First-principles data

MgCu4Zn3 [P4/mmm], neutral Zn vacancy (site 2 of 3), 32-atom cell by HSE06 => density of electronic states g(E) within roughly 0.4 eV on either side of the Fermi level 0.223 states/eV per atom